Computed values

| formula | symmetry | system | method | remark | local p-channel spin population (PAW-sphere projection) [electrons] |
|---|---|---|---|---|---|
| monoclinic hafnium oxide | No. 14 | Ta$_\text{i}$, charge -2, spin 1/2, about C1 symmetry, nucleus: O with 4 Hf at 2.16 to 2.25 Å, 3.06 Å from the atom with the most spin | hybrid DFT (HSE06) | this charge is never the stable one | 0.038 |